When monoclinic CsCrO3F (Cc) is calculated with r²SCAN, the energy separation ΔE to the next valence band is 0.00 eV.
When monoclinic Na2YIO6 (P21/c) is calculated with r²SCAN, the energy separation ΔE to the next valence band is 0.00 eV.
When triclinic C16H23N3O6 (P1) is calculated with r2SCAN+rVV10, the energy separation ΔE to the next valence band is 0.65 eV.
When trigonal SrZn2As2 (P-3m1) is calculated with r²SCAN, the energy separation ΔE to the next valence band is 0.00 eV.
When monoclinic CaSi(PO4)2 (C2/m) is calculated with r²SCAN, the energy separation ΔE to the next valence band is 0.31 eV.
We ran r2SCAN+rVV10 on rhombohedral Cs2Zn(CO3)2 (R-3m) and found that its energy separation ΔE to the next valence band is 0.23 eV.
When triclinic C12H2AgBr2N4 (P-1) is calculated with r2SCAN+rVV10, the energy separation ΔE to the next valence band is 0.46 eV.
When tetragonal CuInGa4Se8 (P-42m) is calculated with r2SCAN+rVV10, the energy separation ΔE to the next valence band is 0.00 eV.